PBEsol predicts that VMoF6 (R-3) has an elastic constant C44 of 47.70 GPa, a maximum atom-resolved spin moment of 1.852 Bohr magnetons, a Poisson's ratio (Voigt–Reuss–Hill average) of 0.124, a polycrystalline longitudinal elastic wave velocity vl of 3.901 km/s, a S-wave velocity of the polycrystalline material of 2.556 km/s and a ΘD (elastic) of 351.7 K.

PET-OMat-S (machine-learned potential) predicts that Zr3PtCu2Zn3 (P-62m) (remark: doubtful: it relaxed to a cell whose proportions differ from the given one's by over 8%) has an elastic constant C44 of 70.34 GPa, a Poisson's ratio (Voigt–Reuss–Hill average) of 0.348, a polycrystalline longitudinal elastic wave velocity vl of 4.615 km/s, a S-wave velocity of the polycrystalline material of 2.228 km/s and a ΘD (elastic) of 290.8 K.

PBEsol gives BaScAl (I4/mmm) an elastic constant C44 of 13.18 GPa, a Poisson's ratio (Voigt–Reuss–Hill average) of 0.250, a polycrystalline longitudinal elastic wave velocity vl of 3.852 km/s, a S-wave velocity of the polycrystalline material of 2.224 km/s and a ΘD (elastic) of 233.7 K.

EAM (force field) predicts that NiCuAl2 (P-6m2) (remark: doubtful: it relaxed to a cell whose proportions differ from the given one's by over 8%) has an elastic constant C44 of 19.01 GPa, a Poisson's ratio (Voigt–Reuss–Hill average) of 0.357, a polycrystalline longitudinal elastic wave velocity vl of 4.486 km/s, a S-wave velocity of the polycrystalline material of 2.115 km/s and a ΘD (elastic) of 293.6 K.

PET-OMAD-S (machine-learned potential) gives RbKNaP (P63mc) an elastic constant C44 of 9.82 GPa, a Poisson's ratio (Voigt–Reuss–Hill average) of 0.252, a polycrystalline longitudinal elastic wave velocity vl of 3.481 km/s, a S-wave velocity of the polycrystalline material of 2.004 km/s and a ΘD (elastic) of 209.8 K.

PBEsol predicts that MgCd3 (Pm-3m) has an elastic constant C44 of 9.62 GPa, a Poisson's ratio (Voigt–Reuss–Hill average) of 0.400, a polycrystalline longitudinal elastic wave velocity vl of 3.174 km/s, a S-wave velocity of the polycrystalline material of 1.297 km/s and a ΘD (elastic) of 159.5 K.

PET-OMat-S (machine-learned potential) predicts that CoNi2In3 (P4/mmm) has an elastic constant C44 of 61.50 GPa, a Poisson's ratio (Voigt–Reuss–Hill average) of 0.352, a polycrystalline longitudinal elastic wave velocity vl of 4.204 km/s, a S-wave velocity of the polycrystalline material of 2.010 km/s and a ΘD (elastic) of 269.9 K.

PET-OMat-S (machine-learned potential) predicts that Ta2Mo3 (R-3m) has an elastic constant C44 of 103.7 GPa, a Poisson's ratio (Voigt–Reuss–Hill average) of 0.330, a polycrystalline longitudinal elastic wave velocity vl of 5.186 km/s, a S-wave velocity of the polycrystalline material of 2.615 km/s and a ΘD (elastic) of 341.8 K.

HSE06 gives NaLa2NbO6 (R3) an elastic constant C44 of 44.89 GPa, a Poisson's ratio (Voigt–Reuss–Hill average) of 0.217, a polycrystalline longitudinal elastic wave velocity vl of 4.775 km/s, a S-wave velocity of the polycrystalline material of 2.871 km/s and a ΘD (elastic) of 389.5 K.

optB88-vdW predicts that PbZn3Se4 (P-43m) (remark: doubtful: the pseudopotential, basis or grid may have caused an error) has an elastic constant C44 of 0.03 GPa.

PET-OMat-S (machine-learned potential) predicts that BaMgZn2Ga2 (P-3m1) has an elastic constant C44 of 11.78 GPa, a Poisson's ratio (Voigt–Reuss–Hill average) of 0.325, a polycrystalline longitudinal elastic wave velocity vl of 3.449 km/s, a S-wave velocity of the polycrystalline material of 1.755 km/s and a ΘD (elastic) of 206.1 K.

MACE-MPA-0 (machine-learned potential) predicts that K3Ag3Bi2 (R-3m) has an elastic constant C44 of 7.99 GPa, a Poisson's ratio (Voigt–Reuss–Hill average) of 0.315, a polycrystalline longitudinal elastic wave velocity vl of 2.446 km/s, a S-wave velocity of the polycrystalline material of 1.270 km/s and a ΘD (elastic) of 131.8 K.

HSE06 predicts that HfMnGa (I4mm) has an elastic constant C44 of 100.9 GPa, a Poisson's ratio (Voigt–Reuss–Hill average) of 0.269, a polycrystalline longitudinal elastic wave velocity vl of 4.853 km/s, a S-wave velocity of the polycrystalline material of 2.728 km/s and a ΘD (elastic) of 362.7 K.

r2SCAN predicts that Pt4NiAu (P4/mmm) (remark: doubtful) has an elastic constant C44 of 65.37 GPa, a Poisson's ratio (Voigt–Reuss–Hill average) of 0.371, a polycrystalline longitudinal elastic wave velocity vl of 4.096 km/s, a S-wave velocity of the polycrystalline material of 1.855 km/s and a ΘD (elastic) of 252.9 K.

PBEsol predicts that LaYGaAl (F-43m) has an elastic constant C44 of 60.43 GPa, a ħω_p (directional average) of 3.722 eV, a product of resistivity and electron mean free path, averaged over directions of 22.20 10⁻¹⁶ Ω m², a Poisson's ratio (Voigt–Reuss–Hill average) of 0.249, a polycrystalline longitudinal elastic wave velocity vl of 4.503 km/s and a S-wave velocity of the polycrystalline material of 2.603 km/s.

PET-MAD-S 1.6+D3(BJ) (machine-learned potential) predicts that K4InBr5 (I4/m) has an elastic constant C44 of 4.51 GPa, a Poisson's ratio (Voigt–Reuss–Hill average) of 0.294, a polycrystalline longitudinal elastic wave velocity vl of 3.009 km/s, a S-wave velocity of the polycrystalline material of 1.626 km/s and a ΘD (elastic) of 164.7 K.

PET-OMat-S (machine-learned potential) gives TaRhRu (P63/mmc) an elastic constant C44 of 42.53 GPa, a Poisson's ratio (Voigt–Reuss–Hill average) of 0.358, a polycrystalline longitudinal elastic wave velocity vl of 5.009 km/s, a S-wave velocity of the polycrystalline material of 2.353 km/s and a ΘD (elastic) of 317.1 K.

PET-OMAD-S (machine-learned potential) gives CuNb2Sb3 (P-4m2) an elastic constant C44 of 77.64 GPa, a Poisson's ratio (Voigt–Reuss–Hill average) of 0.266, a polycrystalline longitudinal elastic wave velocity vl of 4.978 km/s, a S-wave velocity of the polycrystalline material of 2.812 km/s and a ΘD (elastic) of 347.2 K.

PET-MAD-S 1.6 (machine-learned potential) gives Ta2PtCu3 (R-3m) an elastic constant C44 of 97.67 GPa, a Poisson's ratio (Voigt–Reuss–Hill average) of 0.310, a polycrystalline longitudinal elastic wave velocity vl of 4.720 km/s, a S-wave velocity of the polycrystalline material of 2.476 km/s and a ΘD (elastic) of 340.8 K.

PET-OMat-S+D3(BJ) (machine-learned potential) gives AgHg2AlS4 (I-42m) an elastic constant C44 of 21.65 GPa, a Poisson's ratio (Voigt–Reuss–Hill average) of 0.380, a polycrystalline longitudinal elastic wave velocity vl of 3.760 km/s, a S-wave velocity of the polycrystalline material of 1.652 km/s and a ΘD (elastic) of 194.5 K.

Stillinger-Weber (force field) gives Hg6SSe5 (P3m1) an elastic constant C44 of 17.68 GPa, a Poisson's ratio (Voigt–Reuss–Hill average) of 0.339, a polycrystalline longitudinal elastic wave velocity vl of 3.134 km/s, a S-wave velocity of the polycrystalline material of 1.549 km/s and a ΘD (elastic) of 171.3 K.

SevenNet-0 (machine-learned potential) gives ZrCuAl (P-6m2) (remark: doubtful) an elastic constant C44 of 44.90 GPa, a highest Gamma-point phonon wavenumber of the calculated cell of 286.9 cm^-1, a Poisson's ratio (Voigt–Reuss–Hill average) of 0.357, a polycrystalline longitudinal elastic wave velocity vl of 5.256 km/s, a S-wave velocity of the polycrystalline material of 2.479 km/s and a ΘD (elastic) of 323.0 K.

PET-OMAD-S (machine-learned potential) predicts that PbGe8C (R3m) has an elastic constant C44 of 16.54 GPa, a Poisson's ratio (Voigt–Reuss–Hill average) of 0.374, a polycrystalline longitudinal elastic wave velocity vl of 3.770 km/s, a S-wave velocity of the polycrystalline material of 1.689 km/s and a ΘD (elastic) of 202.5 K.

MACE-MPA-0 (machine-learned potential) predicts that Ti3Co2Ga3 (P-62m) has an elastic constant C44 of 77.37 GPa, a Poisson's ratio (Voigt–Reuss–Hill average) of 0.299, a polycrystalline longitudinal elastic wave velocity vl of 5.843 km/s, a S-wave velocity of the polycrystalline material of 3.129 km/s and a ΘD (elastic) of 429.0 K.

SevenNet-l3i5 (machine-learned potential) gives ZrNi2Cu (I-4m2) an elastic constant C44 of 59.98 GPa, a Poisson's ratio (Voigt–Reuss–Hill average) of 0.376, a polycrystalline longitudinal elastic wave velocity vl of 5.231 km/s, a S-wave velocity of the polycrystalline material of 2.334 km/s and a ΘD (elastic) of 327.3 K.

PET-OMat-S (machine-learned potential) predicts that ScAsS3 (R3c) has an elastic constant C44 of 19.38 GPa, a Poisson's ratio (Voigt–Reuss–Hill average) of 0.193, a polycrystalline longitudinal elastic wave velocity vl of 3.871 km/s, a S-wave velocity of the polycrystalline material of 2.387 km/s and a ΘD (elastic) of 271.9 K.

PBEsol predicts that Ga5AlPBi5 (P3m1) has an elastic constant C44 of 18.16 GPa, a Poisson's ratio (Voigt–Reuss–Hill average) of 0.302, a polycrystalline longitudinal elastic wave velocity vl of 3.273 km/s, a S-wave velocity of the polycrystalline material of 1.743 km/s and a ΘD (elastic) of 187.2 K.

PBEsol gives HfTaNbCu (F-43m) an elastic constant C44 of 83.60 GPa, a ħω_p (directional average) of 4.866 eV, a product of resistivity and electron mean free path, averaged over directions of 9.251 10⁻¹⁶ Ω m², a Poisson's ratio (Voigt–Reuss–Hill average) of 0.335, a polycrystalline longitudinal elastic wave velocity vl of 4.420 km/s and a S-wave velocity of the polycrystalline material of 2.200 km/s.

Stillinger-Weber (force field) gives HgZn4S5 (I-4) an elastic constant C44 of 28.10 GPa, a Poisson's ratio (Voigt–Reuss–Hill average) of 0.365, a polycrystalline longitudinal elastic wave velocity vl of 4.816 km/s, a S-wave velocity of the polycrystalline material of 2.223 km/s and a ΘD (elastic) of 271.1 K.

MACE-MPA-0 (machine-learned potential) predicts that Cd3Hg3S4Se2 (P3m1) has an elastic constant C44 of 11.67 GPa, a Poisson's ratio (Voigt–Reuss–Hill average) of 0.365, a polycrystalline longitudinal elastic wave velocity vl of 3.231 km/s, a S-wave velocity of the polycrystalline material of 1.488 km/s and a ΘD (elastic) of 164.4 K.

MACE-MPA-0 (machine-learned potential) predicts that LaRuBN (P4/nmm) has an elastic constant C44 of 38.07 GPa, a Poisson's ratio (Voigt–Reuss–Hill average) of 0.346, a polycrystalline longitudinal elastic wave velocity vl of 4.720 km/s, a S-wave velocity of the polycrystalline material of 2.287 km/s and a ΘD (elastic) of 316.9 K.

PET-OMat-S (machine-learned potential) predicts that CuHg2GaSe4 (I-4) has an elastic constant C44 of 27.62 GPa, a Poisson's ratio (Voigt–Reuss–Hill average) of 0.329, a polycrystalline longitudinal elastic wave velocity vl of 3.368 km/s, a S-wave velocity of the polycrystalline material of 1.702 km/s and a ΘD (elastic) of 190.8 K.